Simulation summary

| crystal | space group | case | method | remark | result |
|---|---|---|---|---|---|
| tetragonal Ba2 O6 Sn1 Ti1 | P4/mmm, no. 123 | uniaxial strain ∥ [001]: +2.4% | LDA+U | - | strain energy 5.873 meV atom⁻¹; σ_uniaxial (tensile > 0) 5.898 GPa |
| argutite (GeO2) | - | uniaxial strain ∥ [110]: -0.75% | DFT-PBE | - | strain energy 0.739 meV atom⁻¹; σ_uniaxial (tensile > 0) -2.825 GPa |
| clinoenstatite (MgSiO3) | P21/c | +1.6% biaxial strain in the (010) plane, other dimensions held | rigid-ion Morse (force field) | - | strain energy 3.544 meV atom⁻¹; mean in-plane stress (negative in compression) 3.063 GPa |
| tetragonal C1 Ge2 O2 | I-4m2, no. 119 | ε_biax = +1% in the (001) plane | PBE+D3 | - | strain energy 2.036 meV atom⁻¹; mean in-plane stress (negative in compression) 2.612 GPa |
| ScAlO3 perovskite | - | +3% uniaxial deformation along [001], cell otherwise fixed | DFT-PBEsol | doubtful | strain energy 9.371 meV atom⁻¹ |
| rhombohedral ordered Mg0.5Zn0.5O | R-3m, no. 166 | -2.4% biaxial (0001) strain at constant perpendicular cell length | DFT (LDA) | - | strain energy 15.74 meV atom⁻¹; mean in-plane stress (negative in compression) -11.78 GPa |
| tetragonal I1 Se8 Ta2 | I422, no. 97 | ε_biax = +0.8% in the (001) plane | DFT-PBE | - | strain energy 0.064 meV atom⁻¹; mean in-plane stress (negative in compression) 0.269 GPa |
| Ge2SiN4 | P21/m | +1.5% biaxial strain in the (001) plane | SevenNet-l3i5 (machine-learned potential) | - | strain energy 5.362 meV atom⁻¹; mean in-plane stress (negative in compression) 4.781 GPa |